formula & symmetry & system & functional & E_vac − EF [eV] \\
\hline
orthorhombic ThFe₂Al & Pmma & (0 0 1) facet & r2SCAN meta-GGA & 3.52 \\